Task: estimate the DFT-PBE result for GeN8Si2Sn2Zr (Pm, No. 6) (remark: doubtful: the cell and its end members may not have kept one structure).
Answer: mixing energy relative to Sn3GeSi2N8 and Zr3GeSi2N8 in the Pm structure -7.139 meV atom⁻¹